First-principles data

compound  symmetry  system  method  result
B1 barium monotelluride  -  -  DFT (PBEsol)  hole effective mass m_h* harmonically averaged over directions 0.349 m₀
Zr3C2  R-3m  -  r2SCAN+rVV10  ΔE_f -0.91 eV atom⁻¹
MgTiPdIn  P4mm  on the lattice of MgTiCuIn  DFT-LDA  density of electronic states g(E) within roughly 0.2 eV on either side of the Fermi level 0.918 states/eV per atom; Fermi velocity averaged over the Fermi surface 2.780 10⁵ m/s
TiRuAl2  F-43m  at 8 GPa  r2SCAN meta-GGA  softest optical mode frequency at q = 0 (negative if unstable) 216.2 cm^-1; κ_l,avg (300 K) 20.64 W/(m K); average κ_L at 300 K (isotopically pure) 21.52 W/(m K)